With HSE06, we obtain for the (10-10) facet of Zn2SrF6 (P-31m, #162) (terminated by a half-occupied layer of SrF2 over Zn, from the bulk band edges) an ionization potential of 9.28 eV.
With HSE06, we obtain for the (0001) facet of YTlTe2 (R-3m, #166) (terminated by a half-occupied layer of Tl over Te, from the bulk band edges) an ionization potential of 3.35 eV.
Calculations on the (010) facet of GaAgTeS (Cc, #9) (terminated by GaS over Te, from the bulk band edges) with r²SCAN+rVV10 yield an ionization potential of 5.52 eV.
Calculations on the (001) facet of chalcopyrite cadmium germanium arsenide (terminated by a half-occupied layer of As over CdGe, from the bulk band edges) with r²SCAN+rVV10 yield an ionization potential of 5.06 eV.